DFT results

Q: What does PBE0-D3(BJ)/SMD//B3LYP-D4 give for the aqueous cleavage of the Si-N bond of Si(NH2)2F-NHSiH3 (a cluster model of silicon nitride) by H2PO4⁻ (3 further explicit waters, etchant at 1 mol/L, associative path) (remark: this method missed its lab check; probably overstates the barrier, as another protonated group would leave first; rough, as its top isn't a saddle; ωB97M-V's Si-N barriers are far below those from measured etch rates)?
A: The ΔG‡(25 °C, largest rise from reactants or any earlier minimum) is 50.3 kJ/mol and the log10 of the pseudo-first-order Eyring rate constant per bond in s⁻¹ at 25 °C and 1 mol/L etchant is 4.0.

Q: What does ωB97M-V/C-PCM//B3LYP-D4 give for HF2⁻-induced splitting of Ga(OH)2(H2O)-NHGa(OH)2(H2O) (GaN model cluster) at its Ga–N bond under aqueous conditions (microsolvated by 3 extra waters, 1 mol/L etchant, metal binds the entering ligand first) (remark: this method missed its lab check; the metal has fewer neighbors than in many solids, so may react far more easily than its film; the metal may hold too few waters; ωB97M-V's barriers on metals are below measured ones; forms with a further bridge, which can be much lower, were left out)?
A: The ΔG‡(25 °C, largest rise from reactants or any earlier minimum) is 58.0 kJ/mol and the log10 of the pseudo-first-order Eyring rate constant per bond in s⁻¹ at 25 °C and 1 mol/L etchant is 2.6.

Q: What does PBE0-D3(BJ)/SMD//B3LYP-D4 give for the aqueous cleavage of the Si-O bond of Si(OH)3-OSiF3 (a cluster model of SiO2) by H3PO4 (3 further explicit waters, etchant at 1 mol/L, associative path) (remark: this method missed its lab check)?
A: The ΔG‡(25 °C, largest rise from reactants or any earlier minimum) is 64.0 kJ/mol and the log10 of the pseudo-first-order Eyring rate constant per bond in s⁻¹ at 25 °C and 1 mol/L etchant is 1.6.

Q: What does ωB97M-V/SMD//B3LYP-D4 give for the aqueous cleavage of the Si-C bond of Si(OH)3-CH3 (a cluster model of a low-k organosilicate) by HF (3 further explicit waters, etchant at 1 mol/L, a second alternative to the lowest path found, dissociative path) (remark: this method missed its lab check; rough, as a constrained structure stands in for a saddle)?
A: The ΔG‡(25 °C, largest rise from reactants or any earlier minimum) is 184.5 kJ/mol.

Task: estimate the ωB97M-V/SMD//B3LYP-D4 result for the Si-Si bond-breaking attack of OH⁻(aq) on the Si(OH)3-SiH2OH cluster model of silicon (3 extra explicit H2O, [etchant] = 1 M, associative pathway) (remark: this method missed its lab check).
Answer: ΔG‡(25 °C, largest rise from reactants or any earlier minimum) 45.2 kJ/mol, log10 of the pseudo-first-order Eyring rate constant per bond in s⁻¹ at 25 °C and 1 mol/L etchant 4.9 and log_10 of the per-bond second-order Eyring rate constant (M⁻¹ s⁻¹) at 25 °C in the dilute limit 7.8

Q: What does ωB97M-V/C-PCM//B3LYP-D4 give for the aqueous cleavage of the Sn-O bond of Sn(OH)3-OSi(OH)3 (a cluster model of a silicate of Sn) by H2O2 (keeping its O-O bond) (3 further explicit waters, etchant at 1 mol/L, a path on which the metal first binds the new group) (remark: this method missed its lab check; the metal has fewer neighbors than in many solids, so may react far more easily than its film; the metal may hold too few waters; ωB97M-V's barriers on metals are below measured ones; forms with a further bridge, which can be much lower, were left out)?
A: The ΔG‡(25 °C, largest rise from reactants or any earlier minimum) is 50.9 kJ/mol and the log10 of the pseudo-first-order Eyring rate constant per bond in s⁻¹ at 25 °C and 1 mol/L etchant is 3.9.

Q: What does r2SCAN-D4/SMD//B3LYP-D4 give for the Si–N bond-breaking reaction between OH⁻ and a cluster mimicking silicon nitride (SiF3-NHSiH3) under aqueous conditions (3 extra explicit H2O, [etchant] = 1 M, associative pathway) (remark: this method missed its lab check; ωB97M-V's Si-N barriers are far below those from measured etch rates)?
A: The ΔG‡(25 °C, largest rise from reactants or any earlier minimum) is 49.5 kJ/mol and the log10 of the pseudo-first-order Eyring rate constant per bond in s⁻¹ at 25 °C and 1 mol/L etchant is 4.1.

Task: estimate the LC-ωPBE-D3(BJ)/SMD//B3LYP-D4 result for OH⁻-induced splitting of Hf(OH)3-OHf(OH)3 (HfO2 model cluster) at its Hf–O bond under aqueous conditions (no further explicit waters, etchant at 1 mol/L, hydrolysis) (remark: this method missed its lab check; the metal has fewer neighbors than in many solids, so may react far more easily than its film; the metal may hold too few waters; with so few waters the separated reactants lie too high, so the etchant seems too reactive; ωB97M-V's barriers on metals are below measured ones; forms with a further bridge, which can be much lower, were left out).
Answer: ΔG‡(25 °C, largest rise from reactants or any earlier minimum) 100.2 kJ/mol and log10 of the pseudo-first-order Eyring rate constant per bond in s⁻¹ at 25 °C and 1 mol/L etchant -4.8

Task: estimate the DLPNO-CCSD(T)/CBS//B3LYP-D4 plus ωB97M-V/SMD solvation result for Si-N bond breaking by HF(aq) in SiBN modeled as a Si(NH2)3-NHBH2 cluster (3 extra explicit H2O, [etchant] = 1 M, associative pathway) (remark: this method missed its lab check; probably overstates the barrier, as another protonated group would leave first; ωB97M-V's Si-N barriers are far below those from measured etch rates).
Answer: Gibbs energy of activation at 25 °C taken as the largest increase from the reactants or any preceding minimum on or off the reaction path 99.3 kJ/mol and log10 of the pseudo-first-order Eyring rate constant per bond in s⁻¹ at 25 °C and 1 mol/L etchant -4.6

Task: estimate the LC-ωPBE-D3(BJ)/SMD//B3LYP-D4 result for the aqueous cleavage of the Sn-O bond of Sn(CH3)(OH)2-OSn(OH)2CH3 (a cluster model of a tin-oxo resist) by HF with H3O⁺ (with 3 extra waters treated explicitly, 1 mol L⁻¹ preassembled etchant, metal first coordinates the incoming group) (remark: this method missed its lab check; the metal has fewer neighbors than in many solids, so may react far more easily than its film; the metal may hold too few waters; ωB97M-V's barriers on metals are below measured ones; forms with a further bridge, which can be much lower, were left out).
Answer: ΔG‡(25 °C, largest rise from reactants or any earlier minimum) 43.8 kJ/mol and log10(k_Eyring/s⁻¹) per bond at 25 °C with 1 mol/L pre-associated etchant 5.1

Task: estimate the ωB97M-V/SMD//B3LYP-D4 result for the aqueous-phase Si-O bond-breaking reaction between the HF2⁻ anion and Si(OH)3-OH (3 extra explicit H2O, [etchant] = 1 M, associative pathway) (remark: this method missed its lab check).
Answer: ΔG‡(25 °C, largest rise from reactants or any earlier minimum) 49.1 kJ/mol, log10 of the pseudo-first-order Eyring rate constant per bond in s⁻¹ at 25 °C and 1 mol/L etchant 4.2 and log_10 of the per-bond second-order Eyring rate constant (M⁻¹ s⁻¹) at 25 °C in the dilute limit 4.2

Task: estimate the ωB97M-V/SMD//B3LYP-D4 result for Si-O bond breaking by HF(aq) in SiO2 modeled as a Si(OSiH3)2F-OSiH3 cluster (explicit solvation by 3 further H2O, 1 mol dm⁻³ etchant, associative mechanism as an alternative to the lowest route found) (remark: this method missed its lab check).
Answer: ΔG‡(25 °C, largest rise from reactants or any earlier minimum) 45.2 kJ/mol